When TiMg2O4 (Pnma, #62) is calculated with r²SCAN, the atomic volume is 11.2 Å³ per atom.
We ran r²SCAN on NbThN3 (Pm-3m, #221) and found that its atomic volume is 13.2 Å³ per atom.